DFT results

According to r2SCAN+rVV10, La4SnBi2 (110) (space group I-42d, No. 122) (outermost layer a half-occupied layer of La, subsurface Bi) has a surface energy of 1.08 J/m2.